Simulation summary

Formula, Space group, System, Functional, Remark, Result
ferroelectric LiNbO3, R3c, W on Li's site, r2SCAN with HSE06 band edges, "spin-orbit coupling matters here, and is left out; less sure for a partly filled d or f shell; a charge may not be stable; the host's gap is unsure", charge-state transition level (3+/4+) referenced to the VBM 3.59 eV; charge-state transition level (3+/4+) under the CBM 1.44 eV; charge-state transition level (2+/3+) referenced to the VBM 3.71 eV; charge-state transition level (2+/3+) under the CBM 1.32 eV; charge-state transition level (+/2+) referenced to the VBM 3.81 eV; charge-state transition level (+/2+) under the CBM 1.22 eV
substitutional titanium on an tungsten site in a-W4N, -, average over sites, RPBE on r2SCAN geometries, not checked against measurements; a learned potential made the glass, substitution energy relative to bulk Ti and bulk W -0.83 eV
amorphous Al2O3 with 7.2 F per nm², -, "reaction AlH2* + F* → Al vacancy + AlH2F(g) at a top Al atom (originally bonded to 2 O and 2 F), 1.11 nm² cell", r2SCAN+rVV10, "not checked against measurements; a state may be metastable; one patch of a glass that a learned potential made; the surface is metastable, as it has a lower form", E_des(etch product) 2.75 eV
"OH-terminated α-cristobalite SiO2(101), 4.9 single SiOH/nm²", -, "reaction O-H* + O-BCl2* → (O)2BCl* + HCl (later ligand exchange; following O-H* + BCl3 → O-BCl2* + HCl; the grafted B is bonded to one O of the surface), 1.63 nm² surface cell", transition-state theory on r2SCAN+rVV10, this method missed its lab check on barriers, "log₁₀ of the first-order rate constant for barrier crossing at 100 °C, in s⁻¹ 1.0; log₁₀ of the first-order rate constant for barrier crossing at 200 °C, in s⁻¹ 3.0; log₁₀ of the first-order rate constant for barrier crossing at 300 °C, in s⁻¹ 4.3; log₁₀ of the first-order rate constant for barrier crossing at 400 °C, in s⁻¹ 5.2"